Calculated properties

Formula	Space group	Case	Theory	Remark	Result
CSi11	C2	-	r2SCAN+rVV10	doubtful	electron band mass 0.31 m0
CoCl2	-	sheet, +4% uniaxial strain along a shortest lattice vector, other dimensions held	WC	-	ionization energy 6.31 eV
ordered KInI0.5Cl0.5Br	P4mm	-	PBE	-	mean electronic dielectric constant ε_∞ 4.130
Al2FeO6Ru	C2/m	-	PBEsol	-	DOS near E_F (about ±0.2 eV) 0.647 states/eV per atom; degree of spin polarisation around E_F -15.77 %; largest atomic spin magnetic moment 2.509 μB